formula & symmetry & case & theory & result \\
\hline
B11 ZrAg & - & - & GGA-PBEsol & phonon contribution to the resistivity at T = 300 K along the best-conducting axis 13.94 μΩ cm; ρ$_{max}$/ρ$_{min}$ over crystal directions 1.13; electron-phonon resistivity at 77 K in the Ziman approximation 2.45 μΩ cm; phonon-limited temperature coefficient of resistivity α (300 K) 0.357 % per K; electron momentum relaxation time at 300 K (Drude model) 16.0 fs; plasma frequency (PBEsol) 4.60 eV \\
N2 Sc3 Sn1 & P6$_{3}$/mmc & - & GGA-PBEsol & phonon contribution to the resistivity at T = 300 K along the best-conducting axis 9.29 μΩ cm; ρ$_{max}$/ρ$_{min}$ over crystal directions 6.77; electron-phonon resistivity at 77 K in the Ziman approximation 1.28 μΩ cm; phonon-limited temperature coefficient of resistivity α (300 K) 0.427 % per K; electron momentum relaxation time at 300 K (Drude model) 28.2 fs; plasma frequency (PBEsol) 3.66 eV \\
Sb1 Se1 Th1 & P4/nmm & - & r²SCAN & phonon contribution to the resistivity at T = 300 K along the best-conducting axis 13.77 μΩ cm \\
zirconium digermanide & Cmcm & - & GGA-PBEsol & phonon contribution to the resistivity at T = 300 K along the best-conducting axis 20.49 μΩ cm; ρ$_{max}$/ρ$_{min}$ over crystal directions 3.42; electron-phonon resistivity at 77 K in the Ziman approximation 3.62 μΩ cm; phonon-limited temperature coefficient of resistivity α (300 K) 0.372 % per K; electron momentum relaxation time at 300 K (Drude model) 15.3 fs; plasma frequency (PBEsol) 3.40 eV \\
Fe5 Ni2 & I4/mmm & - & GGA-PBEsol & phonon contribution to the resistivity at T = 300 K along the best-conducting axis 5.86 μΩ cm; mean spin polarisation of the phonon-limited current 80 %; magnitude of the mean spin polarization P of the phonon-limited conductivity 80 %; max. current spin polarization P$_{max}$ over all directions (e–ph scattering only) 91 % \\
F1 La4 N3 & Pm$\bar{3}$m & - & GGA-PBEsol & phonon contribution to the resistivity at T = 300 K along the best-conducting axis 36.66 μΩ cm; ρ$_{max}$/ρ$_{min}$ over crystal directions 1.00; electron-phonon resistivity at 77 K in the Ziman approximation 4.06 μΩ cm; phonon-limited temperature coefficient of resistivity α (300 K) 0.389 % per K; electron momentum relaxation time at 300 K (Drude model) 6.6 fs; plasma frequency (PBEsol) 4.49 eV \\
Nb2O3 & C2/c & - & r²SCAN & phonon contribution to the resistivity at T = 300 K along the best-conducting axis 33.59 μΩ cm \\
N5 Ti4 & C2/m & spin-orbit: if heavy & r²SCAN & phonon contribution to the resistivity at T = 300 K along the best-conducting axis 42.72 μΩ cm; ρ$_{max}$/ρ$_{min}$ over crystal directions 1.76; Ziman resistivity ρ$_{e}$-ph at T = 77 K (r²SCAN plus SOC correction, if any) 3.46 μΩ cm; (1/ρ)(dρ/dT) of the phonon-limited resistivity at 300 K in r2SCAN with any SOC correction 0.476 % per K; Drude momentum relaxation time of electrons at 300 K in r2SCAN, with any spin-orbit coupling correction included 9.7 fs; r2SCAN plasma energy including any spin-orbit correction 3.00 eV \\
Cd5 In5 Mg2 & C2/m & - & r²SCAN & phonon contribution to the resistivity at T = 300 K along the best-conducting axis 11.63 μΩ cm \\
B1 Fe6 Ga2 & P$\bar{6}$2m & - & GGA-PBEsol & phonon contribution to the resistivity at T = 300 K along the best-conducting axis 14.59 μΩ cm; mean spin polarisation of the phonon-limited current 89 %; magnitude of the mean spin polarization P of the phonon-limited conductivity 89 %; max. current spin polarization P$_{max}$ over all directions (e–ph scattering only) 92 % \\
Al4 Ni1 Sr1 & Pmma & - & r²SCAN & phonon contribution to the resistivity at T = 300 K along the best-conducting axis 22.71 μΩ cm \\
Al1 Cu1 Nb1 & Amm2 & - & r²SCAN & phonon contribution to the resistivity at T = 300 K along the best-conducting axis 38.74 μΩ cm \\
Ba1 Hg2 Mg3 & C2/m & - & GGA-PBEsol & phonon contribution to the resistivity at T = 300 K along the best-conducting axis 29.56 μΩ cm; ρ$_{max}$/ρ$_{min}$ over crystal directions 2.50; electron-phonon resistivity at 77 K in the Ziman approximation 10.13 μΩ cm; phonon-limited temperature coefficient of resistivity α (300 K) 0.346 % per K; electron momentum relaxation time at 300 K (Drude model) 8.9 fs; plasma frequency (PBEsol) 3.36 eV \\
molybdenum diboride & P6$_{3}$/mmc & spin-orbit: if heavy & r²SCAN & phonon contribution to the resistivity at T = 300 K along the best-conducting axis 7.69 μΩ cm; ρ$_{max}$/ρ$_{min}$ over crystal directions 2.91; Ziman resistivity ρ$_{e}$-ph at T = 77 K (r²SCAN plus SOC correction, if any) 0.79 μΩ cm; (1/ρ)(dρ/dT) of the phonon-limited resistivity at 300 K in r2SCAN with any SOC correction 0.504 % per K; Drude momentum relaxation time of electrons at 300 K in r2SCAN, with any spin-orbit coupling correction included 31.0 fs; r2SCAN plasma energy including any spin-orbit correction 3.40 eV \\
Ga3 Hf2 Ni1 & R$\bar{3}$m & - & GGA-PBEsol & phonon contribution to the resistivity at T = 300 K along the best-conducting axis 27.05 μΩ cm; ρ$_{max}$/ρ$_{min}$ over crystal directions 1.49; electron-phonon resistivity at 77 K in the Ziman approximation 6.27 μΩ cm; phonon-limited temperature coefficient of resistivity α (300 K) 0.353 % per K; electron momentum relaxation time at 300 K (Drude model) 10.9 fs; plasma frequency (PBEsol) 3.60 eV \\
Cu4 Si4 Zr3 & Immm & - & r²SCAN & phonon contribution to the resistivity at T = 300 K along the best-conducting axis 35.33 μΩ cm \\